Simulation summary

compound & system & method & remark & result \\
\hline
one aluminum atom incorporated on the silicon sublattice of CoSi2 at 3.8 Å below the Co/Si-terminated (110) face & - & r2SCAN+rVV10 on rescaled rev-vdW-DF2 geometries & the same calculation in rev-vdW-DF2 missed its lab check on pure metals & E_sub (Al replacing Si, solid Al and Si as references) 0.16 eV \\
substitutional Hf on the Si site 3.1 Å below the Ni-terminated δ-Ni2Si(100) surface & lattice parameters b < a < c & r2SCAN+rVV10 on rescaled rev-vdW-DF2 geometries & the same calculation in rev-vdW-DF2 missed its lab check on pure metals; the clean slab may be magnetic; metastable, as a structure with a displaced host atom lies lower & E_sub (Hf replacing Si, solid Hf and Si as references) 1.08 eV \\
Ta in place of one Rh atom 4.3 Å below the Rh(111) surface & - & r2SCAN+rVV10 on rescaled rev-vdW-DF2 geometries & the same calculation in rev-vdW-DF2 missed its lab check on pure metals; the slab may have a lower magnetic state & E_sub (Ta replacing Rh, solid Ta and Rh as references) -2.18 eV \\
substitutional Cl at the Ru site 4.3 Å below the Al-terminated RuAl(100) surface & - & RPBE on rescaled rev-vdW-DF2 geometries & the same calculation in rev-vdW-DF2 missed its lab check on pure metals & substitution energy of Cl for Ru (Cl referenced to gas-phase HCl minus ½ H2, Ru to solid Ru) 3.90 eV \\
one N atom in Ta(110) (substitutional site, top surface layer) & N moves off-site on relaxation & rev-vdW-DF2 & this method missed its lab check on pure metals & reaction energy of N-for-Ta substitution by NH3 gas, with 3/2 H2(g) and solid Ta as by-products -0.61 eV; energy change on moving the impurity to this site from an equivalent site 4.6 Å below the surface -1.27 eV \\
Si-terminated NiSi2(111) slab with one In atom substituted for Si in its uppermost atomic plane & - & BEEF-vdW on rescaled rev-vdW-DF2 geometries & the same calculation in rev-vdW-DF2 missed its lab check on pure metals & reaction energy of In-for-Si substitution by InH3 gas, with 3/2 H2(g) and solid Si as by-products -2.21 eV; energy change on moving the impurity to this site from an equivalent site 4.6 Å below the surface -1.16 eV \\
ruthenium substituted for one silicon atom 1.4 Å beneath the silicon-terminated (011) surface of RhSi with the MnP-type structure & lattice parameters b < a < c & BEEF-vdW on rescaled rev-vdW-DF2 geometries & the same calculation in rev-vdW-DF2 missed its lab check on pure metals & E_sub (Ru replacing Si, solid Ru and Si as references) 3.33 eV; energy change on moving the impurity to this site from an equivalent site 4.2 Å below the surface -0.47 eV \\
Ge_Co in CoSi(100) (Co/Si-terminated, site depth 3.0 Å) & - & rev-vdW-DF2 & this method missed its lab check on pure metals; the clean slab may be magnetic; metastable, as a structure with a displaced host atom lies over 1 eV lower & formation energy of substitutional Ge on the Co site, referenced to solid Ge and ferromagnetic solid Co 2.88 eV \\
one substitutional platinum atom on the molybdenum sublattice 4.6 Å beneath the Mo/Si-terminated (110) facet of tetragonal-phase MoSi2 & - & BEEF-vdW on rescaled rev-vdW-DF2 geometries & the same calculation in rev-vdW-DF2 missed its lab check on pure metals & E_sub (Pt replacing Mo, solid Pt and Mo as references) 1.99 eV \\
one molybdenum atom incorporated on the scandium sublattice of Al3Sc at 0.2 Å below the Al/Sc-terminated (111) face & - & rev-vdW-DF2 & this method missed its lab check on pure metals & E_sub (Mo replacing Sc, solid Mo and Sc as references) 0.71 eV; energy change on moving the impurity to this site from an equivalent site 4.9 Å below the surface -0.76 eV \\
single Mg_Si defect 1.9 Å beneath the Si-terminated PtSi(011) surface & lattice parameters b < a < c & RPBE on rescaled rev-vdW-DF2 geometries & the same calculation in rev-vdW-DF2 missed its lab check on pure metals & E_sub (Mg replacing Si, solid Mg and Si as references) 0.08 eV; energy change on moving the impurity to this site from an equivalent site 5.1 Å below the surface 0.50 eV \\
Ge in place of one Si atom 1.9 Å below the Si-terminated TaSi2(10-12) surface & - & RPBE on rescaled rev-vdW-DF2 geometries & the same calculation in rev-vdW-DF2 missed its lab check on pure metals & E_sub (Ge replacing Si, solid Ge and Si as references) 0.61 eV; energy change on moving the impurity to this site from an equivalent site 4.2 Å below the surface 0.07 eV \\